First-principles data

Calculations on a surface In atom (bonded to 4 O, and to C of the adsorbate; 1.1 Å below the adsorbate-free surface's top heavy atom) beside intact adsorbed AlMe3 on clean amorphous InGaZnO4 (coverage 0.86 per nm²) with PBEsol ΔSCF on r²SCAN+rVV10 geometries (remark: its lab check passed, but had no case like this; one small patch, and a learned potential made the glass; its calibration, in a metal, may not carry over; at best metastable, as a reacted form is lower) yield an EB(In 3d5/2) (adsorbate-free surface E_vac = 0, calibrated to one experimental line) of 450.22 eV.